formula; space group; system; theory; remark; formation energy [eV per atom]
ordered ZrSi0.75Ge1.25; Cm, #8; -; PET-MAD-S 1.6 (machine-learned potential); -; -0.63
hafnium niobium nitride (HfNbN2); P-6m2, #187; SL with (m, n) = (3, 3); hybrid DFT (HSE06); doubtful: it includes the strain energy of another functional's geometry; -1.46